crystal; case; functional; minimum adsorbate–surface Cl–Al distance [Å]; minimum adsorbate–surface Cl–Co distance [Å]
P-covered (5.5 atoms/nm²), Al/Co-terminated CoAl(110) surface with one Cl adatom added; surface cell area 0.91 nm²; rev-vdW-DF2; 2.34; 2.35